Computed values

[harmonic transition-state theory on optB88-vdW//rev-vdW-DF2] reaction NiCp2* → Ni(Cp)* + (Cp)* on Ni/Si-terminated NiSi(111) precovered with 2.6 Si per nm², 1.54 nm² cell (remark: the same calculation in rev-vdW-DF2 missed its lab check on clean surfaces' barriers; the path may rise further; only an estimate, as no saddle converged; may be too fast, as any rise to the separated fragments isn't counted): decadic logarithm of the forward rate coefficient in s⁻¹ at 200 °C = -1.9, decadic logarithm of the forward rate coefficient in s⁻¹ at 300 °C = 0.8, decadic logarithm of the forward rate coefficient in s⁻¹ at 400 °C = 2.7, log10 of the reactive sticking coefficient at 300 °C = -4.5
[harmonic transition-state theory on rev-vdW-DF2] Al(CH₃)₂Cl* → Al(CH₃)₂* + Cl* on the Al-terminated Al₃Ti(110) surface (remark: this method missed its lab check on barriers; an adsorbate has partly split; only an estimate, as no saddle converged): decadic logarithm of the forward rate coefficient in s⁻¹ at 200 °C = 13.0, decadic logarithm of the forward rate coefficient in s⁻¹ at 300 °C = 12.9, decadic logarithm of the forward rate coefficient in s⁻¹ at 400 °C = 12.8
[harmonic transition-state theory on optB88-vdW//rev-vdW-DF2] MoO* → Mo* + O* on C-precovered Mo(110) (7.1 C/nm²), 1.12 nm² cell (remark: the same calculation in rev-vdW-DF2 missed its lab check on clean surfaces' barriers; the surface itself rearranges; the layer rearranges into a higher form than its reference, and a lower one may exist; the layer has a lower arrangement that the search missed; the search may have missed a lower arrangement of the layer; may include a further rebuilding of the surface; only an estimate, as no saddle converged): decadic logarithm of the forward rate coefficient in s⁻¹ at 200 °C = 3.4, decadic logarithm of the forward rate coefficient in s⁻¹ at 300 °C = 5.1, decadic logarithm of the forward rate coefficient in s⁻¹ at 400 °C = 6.3
[harmonic transition-state theory on RPBE//rev-vdW-DF2] the reaction CHOH* → HCO* + H* on Ru(10-15): decadic logarithm of the forward rate coefficient in s⁻¹ at 200 °C = 6.2, decadic logarithm of the forward rate coefficient in s⁻¹ at 300 °C = 7.4, decadic logarithm of the forward rate coefficient in s⁻¹ at 400 °C = 8.2, log10 of the reverse rate coefficient in s⁻¹ per surface site at 300 °C, for unit coverages of the reacting species = 2.1
[harmonic transition-state theory on optB88-vdW//rev-vdW-DF2] bond-breaking step that turns adsorbed CH₂CHCCH into adsorbed CH₂CHCC plus hydrogen adatom on Al/Rh-terminated RhAl(110) (remark: the same calculation in rev-vdW-DF2 missed its lab check on barriers): decadic logarithm of the forward rate coefficient in s⁻¹ at 200 °C = 3.5, decadic logarithm of the forward rate coefficient in s⁻¹ at 300 °C = 5.5, decadic logarithm of the forward rate coefficient in s⁻¹ at 400 °C = 6.9, log10 of the reverse rate coefficient in s⁻¹ per surface site at 300 °C, for unit coverages of the reacting species = 5.9, log10 of the reactive sticking coefficient at 300 °C = 0.0
[harmonic transition-state theory on RPBE//rev-vdW-DF2] the reaction CCN* → CN* + C* on Ir(211): decadic logarithm of the forward rate coefficient in s⁻¹ at 200 °C = 3.8, decadic logarithm of the forward rate coefficient in s⁻¹ at 300 °C = 5.4, decadic logarithm of the forward rate coefficient in s⁻¹ at 400 °C = 6.6, log10 of the reverse rate coefficient in s⁻¹ per surface site at 300 °C, for unit coverages of the reacting species = 1.3
[harmonic transition-state theory on r²SCAN+rVV10//rev-vdW-DF2] CHNH₂(a) → CHNH(a) + H(a) on the Al-terminated (001) face of θ-CuAl₂ (remark: the same calculation in rev-vdW-DF2 missed its lab check on barriers): decadic logarithm of the forward rate coefficient in s⁻¹ at 200 °C = -0.2, decadic logarithm of the forward rate coefficient in s⁻¹ at 300 °C = 2.2, decadic logarithm of the forward rate coefficient in s⁻¹ at 400 °C = 3.9, log10 of the reverse rate coefficient in s⁻¹ per surface site at 300 °C, for unit coverages of the reacting species = 5.5
[harmonic transition-state theory on r²SCAN+rVV10//rev-vdW-DF2] reaction Al(Me-amd)* → Al* + Me-amd* on Rh(111), Me-amd: N,N'-dimethylacetamidinate (remark: the same calculation in rev-vdW-DF2 missed its lab check on barriers; the slab's lower magnetic state isn't used): decadic logarithm of the forward rate coefficient in s⁻¹ at 200 °C = 2.5, decadic logarithm of the forward rate coefficient in s⁻¹ at 300 °C = 3.8, decadic logarithm of the forward rate coefficient in s⁻¹ at 400 °C = 4.8, log10 of the reverse rate coefficient in s⁻¹ per surface site at 300 °C, for unit coverages of the reacting species = 9.8
[harmonic transition-state theory on optB88-vdW//rev-vdW-DF2] reaction Ti(CH3CH(CH3)O)* + H* → Ti* + CH3CH(CH3)OH* on Si-terminated C49-TiSi2(021) (axes a < c < b) (remark: the same calculation in rev-vdW-DF2 missed its lab check on barriers; only an estimate, as no saddle converged): common logarithm of the rate constant of the forward reaction in s⁻¹ per site, at 200 °C and unit coverages = -12.0, common logarithm of the rate constant of the forward reaction in s⁻¹ per site, at 300 °C and unit coverages = -7.7, common logarithm of the rate constant of the forward reaction in s⁻¹ per site, at 400 °C and unit coverages = -4.6, log10 of the reverse rate coefficient in s⁻¹ per surface site at 300 °C, for unit coverages of the reacting species = 10.5
[harmonic transition-state theory on RPBE//rev-vdW-DF2] decomposition of adsorbed PF to F and P adatoms on the Si-terminated (101̄1) face of hexagonal-phase MoSi₂: decadic logarithm of the forward rate coefficient in s⁻¹ at 200 °C = 7.5, decadic logarithm of the forward rate coefficient in s⁻¹ at 300 °C = 8.4, decadic logarithm of the forward rate coefficient in s⁻¹ at 400 °C = 9.1, log10 of the reverse rate coefficient in s⁻¹ per surface site at 300 °C, for unit coverages of the reacting species = -3.5
[harmonic transition-state theory on rev-vdW-DF2] AlHF₂* → AlHF* + F* on the Al-terminated Al₃Ta(110) surface (remark: this method missed its lab check on barriers): decadic logarithm of the forward rate coefficient in s⁻¹ at 200 °C = 5.8, decadic logarithm of the forward rate coefficient in s⁻¹ at 300 °C = 7.2, decadic logarithm of the forward rate coefficient in s⁻¹ at 400 °C = 8.1, log10 of the reverse rate coefficient in s⁻¹ per surface site at 300 °C, for unit coverages of the reacting species = 13.1, log10 of the reactive sticking coefficient at 300 °C = 0.0
[harmonic transition-state theory on rev-vdW-DF2] splitting of surface-bound CH₂C into surface-bound CHC and one hydrogen adatom on the (001) face of beta-Mo₂N terminated by molybdenum and nitrogen (remark: this method missed its lab check on barriers; the program warned about an electronic state): decadic logarithm of the forward rate coefficient in s⁻¹ at 200 °C = 6.1, decadic logarithm of the forward rate coefficient in s⁻¹ at 300 °C = 7.4, decadic logarithm of the forward rate coefficient in s⁻¹ at 400 °C = 8.2, log10 of the reverse rate coefficient in s⁻¹ per surface site at 300 °C, for unit coverages of the reacting species = 8.7
[harmonic transition-state theory on optB88-vdW//rev-vdW-DF2] elementary step AlH(CH₃)₂* + RuCl₂(CO)₃* → AlH(CH₃)₂Cl* + RuCl(CO)₃* on Al-terminated RuAl(100) (remark: the same calculation in rev-vdW-DF2 missed its lab check on barriers; close to its periodic image, so may depend on the cell's size; only an estimate, as no saddle converged): common logarithm of the rate constant of the forward reaction in s⁻¹ per site, at 200 °C and unit coverages = 11.4, common logarithm of the rate constant of the forward reaction in s⁻¹ per site, at 300 °C and unit coverages = 11.8, common logarithm of the rate constant of the forward reaction in s⁻¹ per site, at 400 °C and unit coverages = 12.0, log10 of the reverse rate coefficient in s⁻¹ per surface site at 300 °C, for unit coverages of the reacting species = 6.8
[harmonic transition-state theory on r²SCAN+rVV10//rev-vdW-DF2] surface step [AlH(Me-amd)]_ads → [AlH]_ads + [Me-amd]_ads on the Cu(111) facet, Me-amd: N,N'-dimethylacetamidinate (remark: the same calculation in rev-vdW-DF2 missed its lab check on barriers; DFT didn't follow the whole path): decadic logarithm of the forward rate coefficient in s⁻¹ at 200 °C = -0.2, decadic logarithm of the forward rate coefficient in s⁻¹ at 300 °C = 1.8, decadic logarithm of the forward rate coefficient in s⁻¹ at 400 °C = 3.3, log10 of the reverse rate coefficient in s⁻¹ per surface site at 300 °C, for unit coverages of the reacting species = 11.8
[harmonic transition-state theory on optB88-vdW//rev-vdW-DF2] CCCHCCC* dissociation into CCHCC* and C2* on the Al/Ir-terminated IrAl(110) surface (remark: the same calculation in rev-vdW-DF2 missed its lab check on barriers): decadic logarithm of the forward rate coefficient in s⁻¹ at 200 °C = -2.6, decadic logarithm of the forward rate coefficient in s⁻¹ at 300 °C = 0.1, decadic logarithm of the forward rate coefficient in s⁻¹ at 400 °C = 2.0, log10 of the reverse rate coefficient in s⁻¹ per surface site at 300 °C, for unit coverages of the reacting species = 1.4
[harmonic transition-state theory on r²SCAN+rVV10//rev-vdW-DF2] fragmentation Ta(NH₂)F₅(a) → TaF₅(a) + NH₂(a) on (101̄1)-oriented ε-TaN with nitrogen termination (remark: the same calculation in rev-vdW-DF2 missed its lab check on barriers; a bond is so stretched that an adsorbate may be little more than its pieces; the barrier may be far too high, as the path may not begin at the reactant's lowest pose): decadic logarithm of the forward rate coefficient in s⁻¹ at 200 °C = 1.5, decadic logarithm of the forward rate coefficient in s⁻¹ at 300 °C = 3.8, decadic logarithm of the forward rate coefficient in s⁻¹ at 400 °C = 5.4